Compound; Space group; Theory; Result
TcI₃Br; P2₁/m, #11; r2SCAN+rVV10; effective mass of electrons 6.10 m_0
Pb₂GeF₈; C2/m, #12; r²SCAN; "hydrostatic pressure coefficient of the energy gap -52.7 meV/GPa; calculated slope of Eg versus the natural logarithm of volume 2.88 eV; calculated change in the smallest direct energy gap per unit volumetric strain 1.33 eV; bulk modulus 54.6 GPa"
C₁₄H₈Se₂; P2₁/c, #14; r2SCAN+rVV10; "Vzz(Se) -43.5 ×10²¹ V/m²; asymmetry parameter η of the Se EFG tensor 0.78"
Rb2SmAcSe4; P2/m; r2SCAN+rVV10; energy separation between the two highest valence bands 0.00 eV
Pd₈Mn₂S; P4/mmm, #123; r²SCAN; "d ln M/d ln V 0.17; bulk modulus 159 GPa"
AgPtPdB; R3m, #160; r²SCAN; resistivity × MFP, worst axis 18.0 ×10⁻¹⁶ Ω m²
PtCaRa₂O₆; Fm3̄m, #225; r²SCAN; "nearest-neighbour Pt–O distance 1.95 Å; nearest-neighbour Ca–O distance 2.28 Å; nearest-neighbour Ra–O distance 3.00 Å"
VAlKF₆; Imma, #74; r2SCAN+U; "electron density-of-states effective mass 0.59 m_0; effective density of states in the conduction band at room temperature 1.2e+19 cm^-3; energy offset of the next same-spin conduction band 1.32 eV; hole DOS mass mdh 41 m_0; effective density of states at the valence band edge at room temperature 6.5e+21 cm^-3; energy offset ΔE to the next same-spin valence band 0.04 eV"